First-principles data

| Compound | Symmetry | Case | Functional | Mean nearest-neighbour distance [Å] | Film thickness (nucleus to nucleus) [Å] | Minimum distance between any two atoms [Å] |
|---|---|---|---|---|---|---|
| Cd2 S1 Se1 | R-3m | (11-20) facet, 4.0 Å film | PBE | 2.531 | 2.520 | 2.504 |
| Mg1 O4 Zn3 | Amm2 | (010) facet, 4.0 Å film | PBE | 1.929 | 2.756 | 1.885 |